Simulation summary

formula, symmetry, system, functional, remark, result
Cu, Fm-3m, "under a constant hydrostatic pressure of 4 GPa, in shear on (111) along [11-2], other stresses relaxed, stress and strain counted from the hydrostatic state", r2SCAN meta-GGA, -, strain enthalpy at 1.4% shear strain 0.3 meV per atom; strain enthalpy at 3.5% shear strain 1.6 meV per atom; strain enthalpy at 7% shear strain 5.6 meV per atom; strain enthalpy at 10.5% shear strain 11.3 meV per atom; strain enthalpy at 12.2% shear strain 14.4 meV per atom; strain enthalpy at 14% shear strain 17.6 meV per atom
gaseous CH3NCNCH3, -, 10 Pa in 100 Pa of N2, unimolecular rate theory on CCSD(T)//PBE0-D3(BJ), the same calculation in ωB97M-V missed its lab check on main-group rates; faster routes may be missing, "lg(k_upper / s⁻¹) at 100 °C, one-step unimolecular decomposition, sum over channels -21.5; lg(k_upper / s⁻¹) at 200 °C, one-step unimolecular decomposition, sum over channels -13.1; lg(k_upper / s⁻¹) at 300 °C, one-step unimolecular decomposition, sum over channels -7.6; lg(k_upper / s⁻¹) at 400 °C, one-step unimolecular decomposition, sum over channels -3.8; lower-limit temperature for total one-step unimolecular decomposition at 0.01 s⁻¹ 465 °C"
free-standing (001) slab of polar orthorhombic (Pca21) ZrO2 with 4 cation layers, -, "polar axis c, with 2 H2O taken up on each face per 27 Å² cell, faces named by its polarization as cut", PBEsol on r2SCAN+rVV10 geometries, not checked against measurements, energy of the parent bulk crystal relative to the bulk monoclinic (P21/c) phase 52.3 meV per cation
R3m InGaZnO4 with Sb substituted for 6.25% of the Zn atoms (7.7×10²⁰ cm⁻³), -, "crystal with Ga and Zn in separate layers, periodic array of neutral dopants, at the undoped r2SCAN lattice, site symmetry m, no spin-orbit coupling", LAK on r2SCAN geometries, not checked against measurements, "VBM shift upon doping, with host-core alignment -0.067 eV; fraction of spectral weight preserved at the valence band edge 86 %; antimony character of the valence band edge 0.1 %; ΔEC on doping (host-core aligned) 0.361 eV; spectral weight PKm(k) of the conduction band edge state 64 %; Sb character at the bottom of the conduction band 12 %"
Ge-doped antipolar orthorhombic Pbca ZrO2 with 6.25% of the cation sites occupied by Ge, -, "clamped to the polar phase's (001) plane at -3% biaxial strain, in its own lowest orientation, one quasi-random Zr30Ge2O64 cell", r2SCAN meta-GGA, not checked against measurements, "shortest axis of the pseudocubic unit cell 4.901 angstrom; pseudocubic lattice parameter bpc, with apc ≤ bpc ≤ cpc 5.159 angstrom; pseudocubic long-axis length 5.269 angstrom"
reaction Ni(iPr-dad)* → Ni* + iPr-dad* on Si-terminated NiSi2(111), -, "iPr-dad: 1,4-diisopropyl-1,4-diazabutadiene", harmonic transition-state theory on rev-vdW-DF2, "this method missed its lab check on barriers; the saddle has no imaginary mode on a rigid slab; the barrier may be too low, as DFT didn't follow the whole path", log10 k_fwd (s⁻¹) at 200 °C 5.8; log10 k_fwd (s⁻¹) at 300 °C 7.0; log10 k_fwd (s⁻¹) at 400 °C 7.8; log10 of the backward rate constant in site⁻¹ s⁻¹ at 300 °C and unit coverages 3.7
bare (101)-oriented anatase TiO2 substrate, -, "ordered monolayer of the amine C12H27N (R-NH2 → RNH2*, R = dodecyl), 5.17 molecules per nm², 2 per cell", optB88-vdW on rev-vdW-DF2 geometries, this kind of calculation missed its lab check; such changes were mostly too negative, "surface-dipole contribution to the work function change on coating (vacuum-level step, no band bending) -2.90 eV"
gas-phase EI fragmentation pathway SiH2(OH2) + e⁻ → [SiH2]⁺ + H2O + 2e⁻, -, -, ωB97M-V//ωB97X-D3(BJ), not checked against measurements, 0 K thermochemical limit for the reaction 9.63 eV
N on O's site in amorphous In-Ga-Zn oxide (In:Ga:Zn = 3:1:2), -, "at an O site originally bonded to In at 2.10 Å, In at 2.18 Å, In at 2.21 Å, In at 2.27 Å", HSE06 (relaxed in HSE06), "a learned potential made the glass; not checked against measurements, and a related check on crystals missed; one site in one model; includes a lasting rearrangement of the glass", Ec − ε(1+/0) 0.46 eV; ε(1+/1−) − Ev 1.54 eV; ε(1+/0) − Ev 1.73 eV
MoSi2, "I4/mmm, no. 139", "Zn diffusion by exchange with a vacancy, on Si's site, paired with a vacancy of Si", r2SCAN meta-GGA, -, net Bader charge of the Zn atom in the transition state 0.07 e; magnetic moment of Zn at the transition state 0.0 μ_B; relaxation volume at the saddle point 1.9 Å³; d_min(Zn-Si) at the TS 2.43 angstrom; d_min(Zn-Mo) at the TS 2.66 angstrom
cubic Y2O3, -, "substitutional C on the Y site, on the 24d site with 6 O neighbours at a mean 2.28 Å", r2SCAN with HSE06 band edges, a charge may not be stable; this method missed its lab check on levels, zero-phonon line for hole capture in charge state -2 5.03 eV; reorganization energy for hole capture by the q = -2 defect 1.35 eV; mean phonon energy ħω for hole capture at q = -2 91 meV; lower-bound Huang-Rhys factor for capture of a hole by the defect with charge -2 14.8; classical barrier for nonradiative hole capture in charge state -2 2.50 eV; free-to-bound emission linewidth at 300 K (hole capture in charge state -2) 0.85 eV
an O vacancy with added N near the interface of HfO2 on Si(001), -, "0.3 Å into the amorphous HfO2 from interface 1, the upper (001) face of Si against HfO2", HISS, one site in one model; the defect moves or rebonds away from this site; a nearby site is lower; includes a wider rearrangement of the stack; not checked against measurements, "passivation energy relative to N2 molecules (negative if exothermic) with the Fermi level at Si midgap -2.08 eV; energy of passivation by NH3 with elimination of 3/2 H2 (EF midway between the Si VBM and CBM, negative if exothermic) -0.85 eV"
polar Pca2₁ phase of ZrO2 with 6.25 cat.% Gd and compensating vacancies on 1.56% of O sites, -, "(001) film at +3% biaxial strain, one quasi-random Zr30Gd2O63 cell, single domain, axis 1 the long one and 3 along the polarization as counted from fluorite", r2SCAN meta-GGA, not checked against measurements, second-order elastic constant C44 67 GPa; second-order elastic constant C55 26 GPa; second-order elastic constant C66 66 GPa
(001) silicon with HfO2 over a nitrogen-containing SiO2 interlayer, -, O atom (bonded to 2 Si at 1.69 to 1.75 Å and 1 Hf at 2.31 Å; 0.2 Å into the amorphous SiO2 from the SiO2/HfO2 interface nearest the channel's lower face) in a stack, PBEsol ΔSCF on HSE06 geometries, atoms' shifts narrowly missed their lab check; one small model of the interface; a final state kept from drawing electrons into an empty level, "O 1s core-level shift (CLS) from the average BE inside the amorphous SiO2 covering the channel's upper face 0.55 eV; O 1s binding energy shift due to initial-state effects, relative to the line averaged over the interior of the amorphous SiO2 film on the channel's upper side 0.94 eV; final-state (FS) part of the oxygen 1s photoemission shift, measured from the average line inside the amorphous SiO2 atop the channel -0.39 eV"
the reaction Si2H6* + Cl* → SiH3SiH2* + HCl* on Si-terminated Mo5Si3(110), -, -, harmonic transition-state theory on r2SCAN+rVV10//rev-vdW-DF2, "the same calculation in rev-vdW-DF2 missed its lab check on barriers; only an estimate, as no saddle converged; a reactant or product has no intact minimum", log10 of the backward rate constant in site⁻¹ s⁻¹ at 300 °C and unit coverages 6.9
bare Pt(111), -, "tricarbonyl(trimethylenemethane)ruthenium adsorbed on a full inhibitor layer of ethanol (bound by EtOH → C2H5O* + ½ H2; 4.2 per nm²), 1.67 nm² cell", r2SCAN+rVV10, not checked against measurements; the reference layer relaxed to a lower form, molecular adsorption energy (negative if bound) -0.52 eV
aqueous-phase scission of the Si-O linkage by NH2O⁻ in the Si(CH3)(OH)2-OSiH3 cluster representing an organosilicate low-κ dielectric, -, "3 further explicit waters, etchant at 1 mol/L, associative path", LC-ωPBE-D3(BJ)/SMD//B3LYP-D4, this method missed its lab check; the change with temperature is unreliable, "log₁₀(k_TST/s⁻¹) per bond (80 °C, [etchant] = 1 M) 3.3"
substitutional Ag on the W site in amorphous W2N, -, mean over sites, RPBE on r2SCAN geometries, not checked against measurements; a learned potential made the glass; some hops end in hardly any well; only 2 sites gave a value; sites were chosen for an easy hop of the host's atom, vacancy exchange barrier with a neighboring W vacancy 0.46 eV; activation energy of the vacancy hop relative to that of W itself (difference in barriers minus vacancy binding) -0.90 eV
Si3H8* dissociation to SiH3SiH2SiH2* + H* over the Ru/Si-terminated CsCl-type RuSi(110) slab, -, -, RPBE//rev-vdW-DF2, the surface itself rearranges; it probably has a faster way to split, transition-state energy relative to the gas-phase reactant -1.58 eV
gaseous SiBrI3, -, name: bromotriiodosilane, ωB97M-V//ωB97X-D3(BJ), -, I 5p AO contribution to the ionized MO (vertical ionization) 100 %; hole-orbital RMS radius (vertical ionisation) 2.7 angstrom
oxygen interstitial in a-Ga2O3, -, "at a site where it rests at charge 0 as a peroxide ion, with O bonded to Ga at 1.93 Å, Ga at 2.05 Å, and O bonded to Ga at 1.85 Å, Ga at 2.02 Å, Fermi level at the conduction band minimum, against ½O2", HSE06 (relaxed in HSE06), "a learned potential made the glass; not checked against measurements, and a related check on crystals missed; one site in one model", formation energy in charge state 0 1.26 eV; formation energy in charge state -1 -0.19 eV; formation energy in charge state -2 -2.41 eV
zincblende InAs, -, "substitutional Zr on the In site, charge +1, no free-carrier scattering, 1e20 defects/cm³", PBEsol (partly with r2SCAN force constants) + T-matrix and Boltzmann transport, the same calculation in r2SCAN missed its lab check on dopants that give free carriers; the host's gap nearly or wholly closes in this functional, lattice thermal conductivity at 300 K with defect scattering from the mass difference only 20.1 W/m·K
Si3Ge (P-4m2) with Sn on 0.694% of the Si sites (2.5×10²⁰ cm⁻³), -, "ordered alloy, periodic array of neutral dopants, site beside 2 Si and 2 Ge, at the undoped r2SCAN lattice, site symmetry mm2, no spin-orbit coupling", r2SCAN meta-GGA, "not checked against measurements; another form is close in energy, and other methods may prefer it", no. of free carriers per dopant (host conduction or valence band) 0.00
AlTiN2, "I4_1/amd, no. 141", "interstitial Au, an ordered alloy", RPBE on r2SCAN geometries, not checked against measurements, Au defect formation energy (reference: elemental bulk Au) 11.13 eV
gas-phase reaction MoCpMe(CO)3 → MoMe(CO)3 + Cp, -, -, a collision-limit estimate on PBE0-D3(BJ), not checked against measurements, log₁₀ of the upper-bound high-pressure-limit rate coefficient in s⁻¹ at 200 °C -22.5; log₁₀ of the upper-bound high-pressure-limit rate coefficient in s⁻¹ at 300 °C -14.9; log₁₀ of the upper-bound high-pressure-limit rate coefficient in s⁻¹ at 400 °C -9.5
the gas-phase ion-pair formation e⁻ + MoH(CO)5 → MoH(CO)4⁻ + CO⁺ + e⁻, -, -, ωB97M-V//ωB97X-D3(BJ), not checked against measurements; far from the other functionals, 0 K thermochemical limit for the reaction 12.87 eV
reaction PI2(g) → PI(g) + I(g), -, -, r2SCAN-D4//ωB97X-D3(BJ), not checked against measurements, energy required to break the bond at T = 0 K 2.08 eV
"SiH3Cl adsorbed on bare CoSi2(111), ending in a Si-Co-Si trilayer", -, "coverage 0.91 per nm², intact", r2SCAN+rVV10, "at best metastable, as a reacted form is lower in r2SCAN+rVV10", "surface preparation energy (distortion to the adsorption geometry) 0.00 eV; adsorbate deformation energy 0.00 eV; adsorbate-slab interaction energy, excluding deformation energies -0.29 eV; adsorption energy contribution from nonlocal vdW correlation -0.20 eV; zero-point energy change upon adsorption (ΔZPE) 0.01 eV; highest harmonic vibrational frequency of the adsorbate 2249 cm^-1"
amorphous In-Zn-O (In:Zn = 1:5), -, -, r2SCAN meta-GGA, a learned potential made the glass, share of linked metal-oxygen polyhedra that share a corner 85 %; share of linked metal-oxygen polyhedra that share an edge 15 %; share of linked metal-oxygen polyhedra that share a face 0 %
PtSi, Pnma, "free-standing 0.57 nm diameter [010] nanowire, 6 atoms per repeat, as Pt3Si3", r2SCAN meta-GGA, "not checked against measurements; magnetic here, unlike the bulk, perhaps spuriously", energy per atom relative to the bulk crystal at 0 K 1.074 eV/atom; effective surface energy γ_eff at 0 K (excess energy per nominal area) 1.61 J/m²
MoAl5, "R-3c, no. 167", aluminum–molybdenum divacancy, r2SCAN meta-GGA, this method missed its lab check on diffusion in compounds; a lower path may exist; uses lower magnetic states in which it wasn't relaxed, "basal-plane migration energy 3.71 eV; activation energy for diffusion in the basal plane (formation + migration), stoichiometric crystal at 300 °C 5.76 eV"
Si, "Fd-3m, no. 227", "under a constant hydrostatic pressure of 8 GPa, in shear on (111) along [11-2], other stresses relaxed, stress and strain counted from the hydrostatic state", DFT (PBEsol), -, shear force per unit deformed area at 1.4% shear strain 0.73 GPa; shear force per unit deformed area at 3.5% shear strain 1.74 GPa; shear force per unit deformed area at 7% shear strain 3.11 GPa; shear force per unit deformed area at 10.5% shear strain 4.07 GPa; shear force per unit deformed area at 14% shear strain 4.69 GPa; shear force per unit deformed area at 17.5% shear strain 5.12 GPa